Relaxed structures from a DFT study of the reaction B-C + HBr → B-Br + H-C of one molecule with one B-C bond in amorphous SiBCN with 8% H (modelled as Si28B24N54C8H10)

They can include metastable forms, forms that only their symmetry keeps from distorting, and reference structures, such as a clean host or a free molecule. Many lattices were held, and may come from another functional. Learned potentials proposed many of the starting structures, and made any amorphous part.

A cell of the film with the gas or its products, at a minimum along the reaction's path (24 B, 1 Br, 8 C, 11 H, 54 N and 28 Si atoms), relaxed in r2SCAN+rVV10:
126
Lattice="10.8707 -0.2289 -0.0519 -0.2231 10.5665 0.1916 -0.0563 0.1841 11.2328" pbc="T T T"
H 7.126 0.225 0.051
H 8.945 4.32 0.097
N 10.819 0.05 0.367
Si 4.975 7.153 0.442
N 3.276 4.373 0.613
N 2.237 1.125 0.663
H 2.543 3.683 0.708
Si 8.492 2.191 0.811
N 9.233 3.725 0.876
B 0.851 1.266 1.001
N 6.666 7.43 0.985
N 8.688 8.959 1.075
B 9.362 10.273 1.194
Si 5.677 3.048 1.522
N 3.836 6.866 1.632
N 4.148 10.154 1.641
N 9.004 0.795 1.72
N 6.979 2.018 1.688
Si 3.287 0.871 1.995
Si 3.913 5.161 2.033
N 0.558 2.164 2.061
B 9.322 4.313 2.201
Si 7.102 6.006 2.198
Si 7.555 8.514 2.337
C 5.793 4.668 2.446
N 4.323 2.275 2.474
N 8.688 5.511 2.575
Si 7.642 0.89 2.762
N 6.73 9.877 2.935
B 0.479 3.207 3.047
Si 5.025 9.675 3.047
B 0.613 1.145 3.15
N 10.052 3.591 3.222
Si 3.202 7.2 3.18
H 0.908 7.58 3.319
C 2.034 0.549 3.426
N 2.791 5.435 3.352
N 1.784 8.069 3.521
C 7.376 7.237 3.595
N 4.563 8.191 3.775
N 4.863 0.228 4.022
N 10.476 0.948 4.12
B 8.518 6.146 4.111
N 7.926 1.814 4.215
Si 4.717 1.886 4.167
B 2.313 1.898 4.334
Si 9.525 2.427 4.342
C 1.489 3.194 4.299
B 2.487 4.428 4.433
Si 6.237 4.522 4.422
Si 1.584 9.466 4.488
Si 5.852 7.366 4.562
N 5.176 5.825 4.804
N 9.759 6.669 4.857
N 7.809 5.056 5.026
H 10.402 5.881 4.981
H 4.256 10.264 4.994
N -0.029 9.536 5.156
B 0.097 0.376 5.296
N 3.392 1.827 5.321
C 5.785 2.891 5.285
B 7.172 2.08 5.444
N 3.268 4.531 5.617
B 4.025 5.78 5.632
B 0.675 2.625 5.704
N 10.212 2.934 5.868
Si 10.197 7.95 5.93
N 2.554 9.461 5.926
N 6.195 7.773 6.216
Si 2.765 0.544 6.326
C 0.953 1.174 6.432
H 5.633 0.884 6.526
Si 4.315 3.507 6.506
B 7.981 5.166 6.506
N 7.886 1.58 6.626
B 7.589 7.618 6.627
C 3.712 6.791 6.741
N 8.673 8.579 6.718
Br 5.833 10.061 6.686
N 0.718 7.604 6.938
Si 2.423 8.065 7.009
B 5.093 7.391 7.069
Si 9.177 2.629 7.169
N 7.794 6.379 7.328
N 8.171 4.008 7.376
N 5.266 4.73 7.439
H 0.559 6.705 7.4
N 3.736 0.349 7.703
B 7.264 1.178 7.887
N 3.558 2.876 7.952
B 4.307 5.762 8.096
Si 0.344 0.796 8.207
Si 6.641 4.01 8.187
Si 8.599 9.299 8.332
N 9.995 1.82 8.547
Si 4.523 1.6 8.587
C 6.278 2.18 8.639
N 5.211 7.161 8.552
N 2.945 8.646 8.622
N 8.088 0.223 8.661
N 10.21 9.63 8.689
H -0.01 9.084 8.848
B 2.657 10.102 8.757
B 2.94 3.754 8.927
Si 7.018 6.688 8.854
N 1.755 0.31 9.187
N 3.397 5.113 9.21
B 4.167 8.151 9.24
B 8.826 1.31 9.326
N 7.782 8.136 9.491
N 6.964 5.124 9.555
N 2.045 3.031 9.793
B 6.721 2.474 10.12
N 4.17 0.976 10.175
Si 2.486 1.42 10.263
N 8.091 2.054 10.389
H 1.487 3.572 10.446
B 5.987 4.811 10.559
B 3.729 5.155 10.626
N 4.455 8.582 10.59
N 5.899 3.429 10.994
N 5.023 5.817 10.965
Si 7.417 8.786 11.07
N 6.354 10.145 11.161
Si 4.654 10.213 11.227
H 0.114 10.345 11.234

A cell of the film with the gas or its products, at a minimum along the reaction's path (24 B, 1 Br, 8 C, 11 H, 54 N and 28 Si atoms), relaxed in r2SCAN+rVV10:
126
Lattice="10.8707 -0.2289 -0.0519 -0.2231 10.5665 0.1916 -0.0563 0.1841 11.2328" pbc="T T T"
H 7.129 0.236 0.005
H 8.938 4.322 0.094
N 10.813 0.049 0.358
Si 4.967 7.157 0.446
N 3.277 4.366 0.619
N 2.229 1.117 0.655
H 2.534 3.687 0.717
Si 8.49 2.193 0.806
N 9.226 3.729 0.873
B 0.843 1.263 0.995
N 6.66 7.43 0.982
N 8.687 8.954 1.069
B 9.356 10.272 1.188
Si 5.675 3.046 1.529
N 3.825 6.866 1.632
N 9.002 0.796 1.713
N 6.975 2.014 1.679
N 4.152 10.168 1.666
Si 3.277 0.879 1.987
Si 3.908 5.164 2.037
N 0.562 2.161 2.058
B 9.317 4.316 2.198
Si 7.094 6.001 2.198
Si 7.552 8.506 2.329
C 5.785 4.666 2.449
N 4.328 2.251 2.498
N 8.682 5.513 2.576
Si 7.637 0.886 2.755
N 6.736 9.869 2.919
B 0.474 3.206 3.043
B 0.617 1.142 3.146
Si 5.03 9.684 3.077
N 10.047 3.59 3.214
Si 3.191 7.202 3.178
H 0.895 7.583 3.338
C 2.042 0.547 3.425
N 2.781 5.436 3.351
N 1.774 8.07 3.531
C 7.361 7.235 3.591
N 4.545 8.195 3.772
N 4.998 0.222 4.112
N 10.473 0.946 4.111
B 8.502 6.149 4.112
N 7.913 1.816 4.205
Si 4.735 1.872 4.195
B 2.316 1.904 4.324
Si 9.512 2.425 4.331
C 1.482 3.195 4.295
B 2.479 4.43 4.433
Si 6.223 4.523 4.425
Si 1.59 9.468 4.496
Si 5.833 7.366 4.557
N 5.157 5.823 4.802
N 9.743 6.679 4.86
N 7.796 5.062 5.025
H 10.385 5.891 4.991
H 4.456 10.269 5.117
N -0.027 9.542 5.164
B 0.1 0.384 5.291
N 3.389 1.826 5.31
C 5.776 2.906 5.295
B 7.152 2.075 5.442
N 3.253 4.533 5.622
B 4.009 5.782 5.635
B 0.665 2.633 5.696
N 10.196 2.928 5.857
Si 10.184 7.961 5.929
N 2.558 9.467 5.939
N 6.162 7.798 6.19
Si 2.771 0.557 6.318
C 0.955 1.185 6.423
Si 4.312 3.517 6.509
B 7.966 5.175 6.503
H 7.098 9.912 6.503
N 7.861 1.581 6.614
B 7.548 7.633 6.615
C 3.695 6.795 6.745
N 8.632 8.612 6.714
N 0.699 7.615 6.949
Si 2.41 8.07 7.017
B 5.079 7.405 7.055
Br 5.768 10.176 7.106
Si 9.149 2.629 7.152
N 7.771 6.397 7.316
N 8.162 4.021 7.377
N 5.253 4.737 7.448
H 0.541 6.711 7.402
N 3.781 0.367 7.689
B 7.175 1.142 7.869
N 3.526 2.884 7.95
B 4.296 5.772 8.099
Si 0.336 0.811 8.188
Si 6.635 4.021 8.193
Si 8.597 9.304 8.367
N 9.987 1.834 8.526
N 5.202 7.171 8.546
Si 4.523 1.647 8.602
N 2.951 8.667 8.62
N 8.094 0.232 8.673
C 6.266 2.212 8.656
N 10.216 9.636 8.683
B 2.677 10.121 8.748
Si 7.007 6.697 8.85
H 0.003 9.095 8.839
B 2.918 3.768 8.929
N 1.77 0.339 9.149
N 3.383 5.123 9.216
B 4.168 8.161 9.244
B 8.822 1.323 9.31
N 7.785 8.131 9.499
N 6.957 5.139 9.558
N 2.029 3.043 9.802
B 6.725 2.496 10.123
N 4.162 0.978 10.175
Si 2.479 1.431 10.256
N 8.094 2.067 10.382
H 1.477 3.581 10.461
B 5.983 4.823 10.564
B 3.721 5.157 10.631
N 4.444 8.59 10.598
N 5.9 3.442 11.003
N 5.013 5.823 10.967
Si 7.411 8.787 11.07
N 6.348 10.148 11.155
Si 4.65 10.221 11.242
H 0.108 10.341 11.229

A cell of the film after the reaction (24 B, 1 Br, 8 C, 11 H, 54 N and 28 Si atoms), relaxed in r2SCAN+rVV10:
126
Lattice="10.8707 -0.2289 -0.0519 -0.2231 10.5665 0.1916 -0.0563 0.1841 11.2328" pbc="T T T"
H 8.896 4.286 0.068
N 10.812 0.036 0.347
Si 4.941 7.162 0.44
N 2.228 1.134 0.648
N 3.254 4.371 0.608
H 2.515 3.689 0.707
Si 8.464 2.148 0.778
N 9.191 3.69 0.842
B 0.835 1.26 0.98
N 6.643 7.412 0.97
N 8.695 8.921 1.055
B 9.356 10.246 1.175
Si 5.669 3.036 1.553
N 3.821 6.861 1.639
N 8.986 0.766 1.694
N 6.949 1.973 1.656
N 4.167 10.191 1.666
Si 3.266 0.884 1.975
N 0.54 2.157 2.04
Si 3.887 5.159 2.031
B 9.288 4.288 2.165
Si 7.069 5.984 2.189
Si 7.559 8.474 2.317
N 4.307 2.249 2.512
C 5.763 4.654 2.46
N 8.656 5.487 2.543
Si 7.612 0.85 2.731
N 6.739 9.829 2.887
B 0.458 3.203 3.023
B 0.599 1.137 3.125
Si 5.032 9.694 3.084
N 10.027 3.581 3.189
Si 3.182 7.204 3.177
N 2.761 5.434 3.343
H 0.882 7.567 3.276
C 2.022 0.534 3.402
N 1.752 8.062 3.487
C 7.35 7.213 3.581
N 4.528 8.211 3.771
N 5.146 0.266 4.124
N 10.453 0.94 4.091
B 8.489 6.124 4.089
N 7.893 1.812 4.167
Si 4.725 1.875 4.204
B 2.298 1.896 4.295
Si 9.499 2.422 4.31
C 1.465 3.189 4.277
B 2.462 4.427 4.421
Si 6.198 4.528 4.418
Si 1.556 9.448 4.461
Si 5.824 7.383 4.553
N 5.147 5.84 4.794
N 9.735 6.642 4.827
H 10.378 5.853 4.945
N 7.78 5.042 5.003
N -0.067 9.518 5.124
H 4.962 10.364 5.222
B 0.06 0.36 5.268
N 3.363 1.802 5.28
C 5.773 2.906 5.31
B 7.136 2.054 5.39
N 3.244 4.537 5.604
B 3.999 5.792 5.626
B 0.64 2.621 5.674
N 10.182 2.953 5.84
Si 10.182 7.919 5.898
N 2.513 9.439 5.898
N 6.151 7.852 6.176
Si 2.718 0.522 6.257
C 0.905 1.16 6.395
N 7.94 1.53 6.539
Si 4.298 3.54 6.512
B 7.922 5.166 6.477
B 7.529 7.641 6.605
C 3.685 6.811 6.731
N 8.674 8.542 6.74
N 0.699 7.567 6.899
B 5.067 7.439 7.037
Si 2.389 8.067 6.99
Si 9.151 2.663 7.148
N 8.085 3.989 7.345
N 7.709 6.378 7.292
H 0.554 6.651 7.329
B 7.655 0.452 7.364
N 5.219 4.786 7.418
Br 5.729 10.209 7.362
N 3.602 0.38 7.665
N 3.507 2.892 7.92
B 4.263 5.804 8.078
Si 0.332 0.786 8.179
H 6.858 1.862 8.153
Si 6.574 4.09 8.203
Si 8.724 9.111 8.407
Si 4.482 1.6 8.539
N 9.964 1.838 8.504
N 5.18 7.201 8.534
N 8.256 0.089 8.615
N 2.901 8.665 8.611
C 6.139 2.386 8.738
N 10.317 9.543 8.67
B 2.588 10.122 8.745
Si 6.97 6.697 8.84
B 2.913 3.77 8.906
H 0.168 9.072 8.867
N 1.717 0.345 9.204
N 3.365 5.131 9.2
B 4.124 8.178 9.239
B 8.815 1.289 9.264
N 7.841 8.037 9.529
N 6.931 5.16 9.564
N 2.031 3.049 9.79
N 4.155 0.957 10.14
B 6.694 2.533 10.153
Si 2.481 1.442 10.252
N 8.054 1.999 10.348
H 1.484 3.592 10.449
B 5.964 4.842 10.582
B 3.696 5.163 10.617
N 4.394 8.589 10.604
N 4.983 5.833 10.958
H 7.1 0.397 11.07
N 5.914 3.476 11.053
Si 7.416 8.741 11.07
N 6.356 10.109 11.085
Si 4.653 10.219 11.223
H 0.115 10.342 11.207
